{"compound": "cubic TiVTc2(100) surface", "space_group": "Fm-3m, no. 225", "method": "r2SCAN+rVV10", "surface energy σ [J/m²]": 3.70}
{"compound": "Si: the Si(001) surface with 1 B and 3 Ge added, and 1 Si removed, structure af104d", "method": "PBEsol", "energy change from the start [eV]": -1.71}
{"compound": "C15b LaMgNi4", "method": "PBE", "ΔE_f [eV per atom]": -0.31}
{"compound": "orthorhombic BaCdO2", "space_group": "Pnma, no. 62", "method": "r2SCAN+rVV10", "net spin moment [μB per atom]": 0.00}
{"compound": "rhombohedral RbGdO2", "space_group": "R-3m, no. 166", "method": "r2SCAN", "computed bandgap energy [eV]": 3.84}
{"compound": "Si with 1×10¹⁵ cm⁻³ Al at +0.33% strain", "method": "effective-mass theory with HSE06 parameters and dopant level", "impurity ionization energy [meV]": 43.7, "rms radial extent [nm]": 2.50}
{"compound": "tetragonal Tl3ICl2", "space_group": "P4/mmm, no. 123", "method": "r2SCAN+rVV10", "V/N [Å³ per atom]": 30.3}
{"compound": "hexagonal Ir6Sn5SiB", "space_group": "P-62m, no. 189", "method": "r2SCAN", "ΔE_f [eV per atom]": -0.26}
{"compound": "tetragonal Rh2CdGe(101) surface", "space_group": "P4/mmm, no. 123", "method": "r2SCAN", "electron work function [eV]": 4.52}
{"compound": "tetragonal ThCuAsP", "space_group": "P4/nmm, no. 129", "method": "r2SCAN", "V/N [Å³ per atom]": 19.2}
{"compound": "BaThAu4", "space_group": "P6/mmm", "system": "(0001) surface", "method": "r2SCAN+rVV10", "surface energy σ [J/m²]": 0.94}
{"compound": "orthorhombic CoRh3Ir2P3", "space_group": "Imm2, no. 44", "method": "PBEsol", "computed bandgap energy [eV]": 0.00}